{"formula": "Si0.5Ge0.5(100) terminated with OH on the Si and H on the Ge of every mixed Si–Ge dimer, in an alternating arrangement along the row", "case": "recoil ejection of GeH from the surface, GeH pushed outward along the surface normal as a whole, 2 Ge-Ge and 1 Ge-Si bonds to the substrate, Ge 2.09 Å under the highest atom, 1.22 nm² surface cell, 0 K", "xc": "r2SCAN meta-GGA", "remark": "not checked against measurements", "frozen-atom removal energy (to take neutral GeH far away with every atom frozen) [eV]": 5.87}
{"formula": "alpha-Ga2O3", "sg": "R-3c, No. 167", "case": "interstitial argon", "xc": "HSE06 hybrid DFT", "remark": "the guest may have taken a host atom's site", "distance from the Ar atom to its nearest neighbour, Ga (charge +4) [Å]": 2.31}
{"formula": "gaseous SiMe2(OMe)2", "case": "name: dimethoxydimethylsilane", "xc": "binary-encounter-Bethe (BEB) theory on Hartree-Fock orbitals with an ωB97M-V threshold", "remark": "this method missed its lab check", "peak total electron-impact ionization cross section [Å²]": 16.8}
{"formula": "amorphous oxide of In and Ga in the atomic ratio 1:1", "case": "In atom (bonded to 5 O; 2.78 Å from the defect) at interstitial H (charge +1; as a hydroxyl; nearest metals Ga at 2.4 Å, Ga at 2.7 Å, In at 2.8 Å, In at 2.8 Å and In at 2.8 Å)", "xc": "LAK on r2SCAN geometries", "remark": "such values missed their lab check, which had only other elements; a learned potential made the glass", "quadrupole coupling C_Q of ¹¹⁵In [MHz]": 171}
{"formula": "Se-substituted polar orthorhombic ZrO2 (Pca2_1) with Se on 6.25% of the anion sites", "case": "zero stress, Zr32O60Se4 supercell, lowest-energy unconstrained polarization switching path found for 32 formula units", "xc": "GGA-PBEsol", "remark": "not checked against measurements", "switching barrier [meV per formula unit]": 25.3}
{"formula": "oxygen adatom on oxygen-precovered ruthenium (10-15) (8.9 × 10¹⁴ preadsorbed atoms/cm²)", "case": "slab cell with a surface area of 1.69 nm²", "xc": "r2SCAN+rVV10//rev-vdW-DF2", "remark": "the same calculation in rev-vdW-DF2 missed its lab check on clean surfaces; the layer rearranges into a lower form than its reference; the search may have missed a lower arrangement of the layer", "formation energy (against H2O(g) and H2(g)) [eV]": 0.27}
{"formula": "SnS2", "sg": "P-3m1, No. 164", "case": "1T, tension along [10-10], other stresses relaxed", "xc": "rev-vdW-DF2", "remark": "past the first instability in r2SCAN+rVV10", "true tensile stress (at 15% tensile strain) [GPa]": 9.63, "true tensile stress (at 17.5% tensile strain) [GPa]": 9.82, "true tensile stress (at 20% tensile strain) [GPa]": 9.59, "true tensile stress (at 22.5% tensile strain) [GPa]": 9.01}
{"formula": "Ru2Al3", "sg": "I4/mmm, No. 139", "case": "freestanding 0.92-nm-diameter nanowire oriented along the [100] direction, 15 atoms per unit cell, composition Al9Ru6", "xc": "r2SCAN meta-GGA", "remark": "not checked against measurements", "excess energy over the bulk crystal (0 K) [eV/atom]": 0.958, "excess energy per nominal surface area (0 K) [J/m²]": 2.60}
{"formula": "bare wurtzite ZnO(10-10) surface", "case": "surface Zn atom (bonded to 3 O, and to S of the adsorbate; level with the adsorbate-free surface's top heavy atom) beside intact adsorbed EtSH, adsorbed at an areal density of 0.75/nm²", "xc": "r2SCAN on r2SCAN+rVV10 geometries", "remark": "at best metastable, as a reacted form is lower", "Bader charge of Zn (ground state) [e]": 1.20, "Bader charge of Zn (with the core hole, counting its charge) [e]": 1.77}
{"formula": "baddeleyite (ZrO2)", "case": "substitutional nitrogen impurity at the oxygen site paired with a substitutional yttrium impurity at the zirconium site, charge +3, spin 1/2, on the O site with 3 Zr at a mean 2.09 Å, about C1 symmetry, nucleus: Zr with 7 O at 2.02 to 2.35 Å, 3.15 Å from the atom with the most spin", "xc": "HSE06 hybrid DFT", "remark": "the isotropic part lacks core polarization", "axial ⁹¹Zr hyperfine coupling b (A∥ = a + 2b) [MHz]": -2.22}
{"formula": "alpha-Al2O3", "sg": "R-3c", "case": "Ca on Al's site next to interstitial Cu, charge -1, spin 1/2, about C3 symmetry, nucleus: Al with 3 O at 1.78 Å and 1 Cu at 2.14 Å, with the most spin", "xc": "PBEsol on HSE06 geometries", "remark": "this charge is never the stable one; the isotropic part lacks core polarization", "isotropic ²⁷Al hyperfine coupling a [MHz]": 856, "axial ²⁷Al hyperfine coupling b (A∥ = a + 2b) [MHz]": 24.3}
{"formula": "α-cristobalite SiO2(101) slab terminated by 4.9 single Si–OH groups per nm² of surface", "case": "etch step (*O)2SiCl2 + Cl2(g) → (*O)SiCl3 + *OCl (Cl2 breaking the Si-O back bond; once the site has reacted with 1 HCl), A_cell = 1.63 nm²", "xc": "r2SCAN+rVV10", "remark": "not checked against measurements", "adsorption energy before reaction (negative if bound) [eV]": -0.39, "reaction energy (from the separated reactants to the product) [eV]": 1.21}
{"formula": "unsupported (0001)-oriented slab of 4 cation layers from the P-3m1 hexagonal polymorph of La2O3", "case": "indices based on a 3.9 × 3.9 × 6.1 Å unit cell, 2×2 supercell, coverage of 3 HF per 53 Å² on each side", "xc": "one-shot HSE06 on r2SCAN+rVV10 orbitals and geometries", "remark": "not checked against measurements; the film left that phase as it relaxed, and what it became depends on the search; the phase may yet survive in DFT", "excess energy per surface area (mean of both faces, relative to the crystal and free HF at 0 K) [J/m²]": -1.180, "energy relative to the bulk hexagonal (P-3m1) phase and free HF at 0 K [meV per cation]": -492.1, "energy change from the bare film (per HF taken up, negative if favorable) [eV]": -2.115}
{"formula": "reaction Rh(EtCp)(CO)2* → Rh(EtCp)(CO)* + CO* on Rh(111) precovered with 10.2 O per nm²", "case": "slab cell with a surface area of 1.57 nm²", "xc": "rev-vdW-DF2", "remark": "this method missed its lab check on clean surfaces' barriers", "activation barrier from the adsorbed reactant [eV]": 0.25, "energy of the transition state relative to the gas-phase reactant [eV]": -2.18, "energy of the transition state less that on the clean surface, both relative to the gas [eV]": 1.16}
{"formula": "aqueous Si-N bond cleavage of Si(NH2)2-NH in the Si(NH2)2NH(SiH2NH)3 ring (silicon nitride cluster model) by water", "case": "associative mechanism, in pure water, 3 extra water molecules treated explicitly", "xc": "ωB97M-V/C-PCM//B3LYP-D4", "remark": "this method missed its lab check; in ωB97M-V/SMD it lies below a neighboring minimum, so is no barrier from that side", "Gibbs energy of the third transition state relative to the separated reactants (H transfer, 25 °C) [kJ/mol]": 50.3}
{"formula": "gas-phase dissociation BCl2(iPr-amd)⁻ → BCl2 + iPr-amd⁻", "case": "iPr-amd: N,N'-diisopropylacetamidinato", "xc": "ωB97M-V//ωB97X-D3(BJ)", "remark": "not checked against measurements", "dissociation energy at 0 K [eV]": 3.71}
{"formula": "Ta2AlC", "sg": "P63/mmc", "case": "Ag migration by the vacancy mechanism, on Al's site, paired with a vacancy of Al", "xc": "PBEsol on r2SCAN geometries", "remark": "the same calculation in r2SCAN missed its lab check; diffusion in real samples may be far faster", "activation energy of diffusion with equilibrium vacancies (against bulk Al) [eV]": 3.80}
{"formula": "reaction CuH* → Cu* + H* on Al/Cu-terminated η2-CuAl(001) (axes b < c < a)", "xc": "harmonic transition-state theory on r2SCAN+rVV10//rev-vdW-DF2", "remark": "the same calculation in rev-vdW-DF2 missed its lab check on barriers", "log10 of the forward rate constant in s⁻¹ (200 °C)": 1.2, "log10 of the forward rate constant in s⁻¹ (300 °C)": 3.4, "log10 of the forward rate constant in s⁻¹ (400 °C)": 4.9, "log10 of the backward rate constant in s⁻¹ (300 °C, per site at unit coverages)": 9.6}
{"formula": "TiB2", "sg": "P6/mmm, No. 191", "case": "one F atom captured by the Ti monovacancy, F in 1-fold B coordination", "xc": "r2SCAN meta-GGA", "shortest F-B distance [Å]": 1.56, "distance of F from the nearest ideal Ti site (a vacated one) [Å]": 1.17}
{"formula": "the reaction N2H4* → 2 NH2* on Mo(110) precovered with 3.6 PF3 per nm²", "case": "1.12 nm² cell", "xc": "RPBE//rev-vdW-DF2", "remark": "not checked against measurements", "reaction energy (each species adsorbed separately) [eV]": -2.58}
{"formula": "amorphous SiOCN with 11% H (modelled as Si40O40N18C10H14)", "case": "reaction Si-O + HBr → Si-Br + H-O of one molecule with one Si-O bond, at one 1.64 Å bond picked as typical, with the attacked Si bonded to 2 O and 2 C, and the leaving O to 2 Si at an angle of 120° to the bond", "xc": "PBE0-D3(BJ) on r2SCAN+rVV10 geometries", "remark": "the same calculation in r2SCAN+rVV10 missed its lab check on reaction energies; the glass is a bond-switching model", "reaction energy (from the free gas and the empty glass, negative if favourable) [eV]": 1.64}
{"formula": "R-type 2L-WS2 in a sliding-induced stacking transition from AbA BcB to AbA CaC", "case": "+1% equibiaxial strain, bottom-up stacking notation, uppercase anions", "xc": "optB86b-vdW", "remark": "not checked against measurements", "peak interlayer shear stress [MPa]": 469}
{"formula": "amorphous oxide of In and Zn in the atomic ratio 5:1", "case": "O atom (bonded to 3 In; 3.13 Å from the defect) at an O vacancy holding one H (charge -1; as H on metal; the missing O was bonded to 3 In; nearest metals In at 1.9 Å, In at 2.0 Å, In at 3.4 Å, In at 3.5 Å and Zn at 3.5 Å)", "xc": "HSE06 on r2SCAN geometries", "remark": "such values missed their lab check; a learned potential made the glass; it may ionize in a larger cell; metals trap two of the electrons, and in HSE06 such forms are almost never as stable as charge +1", "quadrupole coupling C_Q of ¹⁷O [MHz]": 5.34}
{"formula": "vacancy-compensated Al-doped Pca2₁ HfO2, Al on 12.5% of cation sites and vacancies on 3.12% of O sites", "case": "(111) thin film, in-plane biaxial strain -2%, one Hf28Al4O62 quasirandom supercell, homogeneous ferroelectric switching along the polar/spacer layer-exchange path", "xc": "r2SCAN meta-GGA", "remark": "not checked against measurements; a more distorted form of the stress-free polar phase is lower", "energy of the reversed state relative to the start, with the dopants left in place [meV per formula unit]": -20.9, "spontaneous polarization (half the charge switched along c) [μC/cm²]": 34.7}
{"formula": "Si(100)-(2×1) with two F atoms per dimer, one at each end", "case": "N atom (in C6H16NSi; bonded to 2 C and Si) of reacted SiH3(NiPr2) (split into C6H16FNSi (with F from the slab, with no bond to the surface) and H (on Si)), adsorbed at an areal density of 0.85/nm²", "xc": "r2SCAN+rVV10", "remark": "other products may be lower", "bond length N-C [Å]": 1.48, "bond length N-Si [Å]": 1.70, "height above the adsorbate-free surface's top heavy atom [Å]": 2.5}
{"formula": "Zn2SnO4 (P4122), with 12.5% of Sn replaced by Ce (1.5 × 10^21 cm^-3)", "case": "neutral dopants in a periodic supercell, undoped r2SCAN lattice parameters, without SOC", "xc": "LAK on r2SCAN geometries", "remark": "not checked against measurements", "mean energy of the Ce f level in the conduction band (above the valence band edge) [eV]": 2.88, "bottom of the Ce f level in the conduction band (above the valence band edge) [eV]": 2.66, "top of the Ce f level in the conduction band (above the valence band edge) [eV]": 3.37, "filling of the Ce f level in the conduction band [%]": 0.0, "share on Ce of the Ce f level in the conduction band [%]": 93}
{"formula": "gaseous VH(vinyl)3", "case": "name: hydridotrivinylvanadium", "xc": "G0W0@ωB97X-D3(BJ)//ωB97X-D3(BJ)", "remark": "not checked against measurements", "binding energy of occupied level 13 (counted from the highest, with levels of like energy grouped) [eV]": 14.4, "binding energy of occupied level 14 (counted from the highest, with levels of like energy grouped) [eV]": 14.8, "binding energy of occupied level 15 (counted from the highest, with levels of like energy grouped) [eV]": 16.2, "binding energy of occupied level 16 (counted from the highest, with levels of like energy grouped) [eV]": 16.5, "binding energy of occupied level 17 (counted from the highest, with levels of like energy grouped) [eV]": 18.0, "binding energy of occupied level 18 (counted from the highest, with levels of like energy grouped) [eV]": 18.0}
{"formula": "gaseous OsOF3", "case": "name: trifluorooxoosmium", "xc": "binary-encounter-Bethe (BEB) theory on G0W0 levels//ωB97X-D3(BJ)", "remark": "not checked against measurements", "total electron-impact ionization cross section at 12 eV [Å²]": 0.0512, "total electron-impact ionization cross section at 15 eV [Å²]": 0.351, "total electron-impact ionization cross section at 20 eV [Å²]": 1.84, "total electron-impact ionization cross section at 30 eV [Å²]": 4.79, "total electron-impact ionization cross section at 50 eV [Å²]": 7.83, "total electron-impact ionization cross section at 70 eV [Å²]": 9.04}
{"formula": "polar orthorhombic (Pca21) ZrO2 with Sr on 3.12% of the cation sites, compensating vacancies on 1.56% of the O sites and uncompensated vacancies on 1.56% of the O sites", "case": "stress-free, one quasi-random Zr31SrO62 cell", "xc": "r2SCAN+rVV10", "remark": "not checked against measurements", "lattice constant a [Å]": 5.277, "lattice constant b [Å]": 5.062, "lattice constant c [Å]": 5.100}
{"formula": "m-HfO2", "case": "substitutional fluorine impurity at the oxygen site paired with a substitutional niobium impurity at the hafnium site, charge +1, spin 1/2, on the O site with 3 Hf at a mean 2.08 Å, about C1 symmetry, nucleus: Hf with 7 O at 2.04 to 2.25 Å, 3.56 Å from the atom with the most spin", "xc": "HSE06 hybrid DFT", "net spin on the atom (in its Voronoi cell) [electrons]": 0.003, "net d spin on the atom (in its PAW sphere) [electrons]": 0.003}
{"formula": "the gas-phase dissociative electron attachment e⁻ + GaCp3 → GaCp2 + Cp⁻", "xc": "B2GP-PLYP-D3(BJ)//ωB97X-D3(BJ)", "remark": "not checked against measurements", "thermochemical threshold energy at 0 K [eV]": 0.88}
{"formula": "Ge(100)-(2×1), with one OH and one H on each dimer, and every OH on the same side of the row", "case": "adsorbed product of the step O-H* + Zr(NMe2)4 → O-Zr(NMe2)3* + HNMe2, coverage 0.78 per nm²", "xc": "r2SCAN on r2SCAN+rVV10 geometries", "remark": "the product may have lower forms", "shift of the vacuum level by the adsorbate (relative to the adsorbate-free surface) [eV]": -0.48}